MnHfO3 [R3c] was studied in PBEsol+U (remark: without LO-TO splitting), where its highest Γ-point phonon frequency equals 748 cm⁻¹.